crystal	case	functional	remark	result
three-step thermal ALD of NiSi on Ni,Si-terminated NiSi (010) (b < a < c) with Ni(CO)₄ first, Si₂Cl₆ second and H₂ third	doses: 10 Pa for 2 s then 100 Pa for 10 s then 100 Pa for 10 s, with 5 s purges	a mean-field microkinetic model on RPBE//rev-vdW-DF2 (worse than guessing on published processes)	this model missed its lab check; growth from the precursor alone may be false; the model has no sink for the precursor's carbon, so any that stays limits growth; saturation is unsure, as dense layers rebuild the surface; no growth of NiSi; that may be false, as this functional puts deposition too far uphill; not yet steady	net Ni GPC at 100 °C 0.0060 atoms/nm²; net Si GPC at 100 °C 0.00 atoms/nm²; net Ni GPC at 200 °C 0.018 atoms/nm²; net Si GPC at 200 °C 0.00 atoms/nm²; net Ni GPC at 300 °C 0.11 atoms/nm²; net Si GPC at 300 °C 0.00 atoms/nm²
thermal ALD of Ni on Ni(111) from NiCl2, then O2, then CH3OH	doses: 10 Pa for 2 s then 100 Pa for 10 s then 100 Pa for 10 s, with 5 s purges	a mean-field microkinetic model on optB88-vdW//rev-vdW-DF2 (worse than guessing on published processes)	this model missed its lab check; growth may be false or begin too cold, as the functionals may put it too far downhill; saturation is unsure, as dense layers rebuild the surface; unlimited, CVD-like growth from an endless supply of gas, with solid NiO favoured	net Ni GPC at 400 °C 0.17 atoms/nm²